Calculated properties

Compound  Space group  Theory  Result
C₄H₁₂Cl₄Se₂Te  P2₁/c  r2SCAN+rVV10  number of electrons in occupied 5p states per Te atom 2.8; number of electrons in occupied 4p states per Se atom 3.8; number of electrons in occupied 3p states per Cl atom 5.5; centroid of the occupied Cl 3p PDOS (E_VBM = 0) -2.42 eV
Sc2Co17C2  C2/m  r²SCAN  number of electrons in occupied 3d states per Sc atom 1.9; mean energy of the filled scandium 3d states measured from the Fermi level -2.57 eV; number of electrons in occupied 3d states per Co atom 7.7; mean energy of the filled cobalt 3d states measured from the Fermi level -2.95 eV; number of electrons in occupied 2p states per C atom 3.5; mean energy of the filled carbon 2p states measured from the Fermi level -5.04 eV
KH4C2PO6  P21  r²SCAN  number of electrons in occupied 3p states per P atom 1.1; centroid of the occupied P 3p PDOS (E_VBM = 0) -4.85 eV; number of electrons in occupied 2p states per O atom 4.8; centroid of the occupied O 2p PDOS (E_VBM = 0) -2.74 eV
Rb2AcScS4  P2/m  r2SCAN+rVV10  number of electrons in occupied 3p states per S atom 4.9; centroid of the occupied S 3p PDOS (E_VBM = 0) -1.35 eV
Sn₄Pd₃Ba₂Ge  P-4m2  r²SCAN  number of electrons in occupied 5p states per Ba atom 6.0; mean energy of the filled barium 5p states measured from the Fermi level -13.58 eV; number of electrons in occupied 4d states per Pd atom 9.4; mean energy of the filled palladium 4d states measured from the Fermi level -3.08 eV; number of electrons in occupied 5s states per Sn atom 1.5; mean energy of the filled tin 5s states measured from the Fermi level -7.27 eV
In₂La₂BaSe₇  Pbam  r2SCAN+rVV10  number of electrons in occupied 5p states per Ba atom 6.0; centroid of the occupied Ba 5p PDOS (E_VBM = 0) -12.90 eV; number of electrons in occupied 5d states per La atom 1.7; number of electrons in occupied 4f states per La atom 0.2; centroid of the occupied La 4f PDOS (E_VBM = 0) -1.45 eV; number of electrons in occupied 5s states per In atom 1.0
IrSrAs  I4₁md  r²SCAN  number of electrons in occupied 5d states per Ir atom 8.3; mean energy of the filled iridium 5d states measured from the Fermi level -2.46 eV; number of electrons in occupied 4s states per As atom 1.7; mean energy of the filled arsenic 4s states measured from the Fermi level -11.78 eV; number of electrons in occupied 4p states per As atom 3.9; mean energy of the filled arsenic 4p states measured from the Fermi level -3.93 eV
Ga₂Pt₃Pd₂  C2/m  r²SCAN  number of electrons in occupied 4p states per Ga atom 2.1; mean energy of the filled gallium 4p states measured from the Fermi level -4.38 eV
In₂ZnAg₂  C2/c  r²SCAN  number of electrons in occupied 4d states per Ag atom 9.8; mean energy of the filled silver 4d states measured from the Fermi level -5.49 eV; number of electrons in occupied 3d states per Zn atom 10; mean energy of the filled zinc 3d states measured from the Fermi level -7.91 eV; number of electrons in occupied 5s states per In atom 1.4; mean energy of the filled indium 5s states measured from the Fermi level -5.36 eV
AgMg₁₆Ba₂  R3m  r²SCAN  number of electrons in occupied 5p states per Ba atom 6.0; mean energy of the filled barium 5p states measured from the Fermi level -13.77 eV; number of electrons in occupied 4d states per Ag atom 9.9; mean energy of the filled silver 4d states measured from the Fermi level -4.74 eV
VNb₃  Fm-3m  r²SCAN  number of electrons in occupied 4d states per Nb atom 4.3; mean energy of the filled niobium 4d states measured from the Fermi level -1.77 eV; number of electrons in occupied 3d states per V atom 3.8; mean energy of the filled vanadium 3d states measured from the Fermi level -1.42 eV
SnNbTiN  P-6m2  r²SCAN  number of electrons in occupied 5p states per Sn atom 2.8; mean energy of the filled tin 5p states measured from the Fermi level -3.79 eV; number of electrons in occupied 2p states per N atom 4.0; mean energy of the filled nitrogen 2p states measured from the Fermi level -6.04 eV
SnTi₂Hf₃  Cmmm  r²SCAN  number of electrons in occupied 5d states per Hf atom 3.1; mean energy of the filled hafnium 5d states measured from the Fermi level -1.63 eV; number of electrons in occupied 3d states per Ti atom 2.8; mean energy of the filled titanium 3d states measured from the Fermi level -1.18 eV; number of electrons in occupied 5s states per Sn atom 1.3; mean energy of the filled tin 5s states measured from the Fermi level -8.26 eV
Pd3Cu2Ag  P4/mmm  r²SCAN  number of electrons in occupied 4d states per Pd atom 9.5; mean energy of the filled palladium 4d states measured from the Fermi level -2.35 eV; number of electrons in occupied 3d states per Cu atom 9.8; mean energy of the filled copper 3d states measured from the Fermi level -2.08 eV; number of electrons in occupied 4d states per Ag atom 9.8; mean energy of the filled silver 4d states measured from the Fermi level -4.33 eV
Ti3CTe3  P21/m  r2SCAN+rVV10  number of electrons in occupied 5p states per Te atom 4.4; mean energy of the filled tellurium 5p states measured from the Fermi level -3.08 eV
EuGa₃B₄O₁₂  C2  r²SCAN  number of electrons in occupied 4p states per Ga atom 0.8; centroid of the occupied Ga 4p PDOS (E_VBM = 0) -4.63 eV; number of electrons in occupied 2p states per B atom 1.0; centroid of the occupied B 2p PDOS (E_VBM = 0) -4.67 eV; number of electrons in occupied 2p states per O atom 4.9; centroid of the occupied O 2p PDOS (E_VBM = 0) -3.03 eV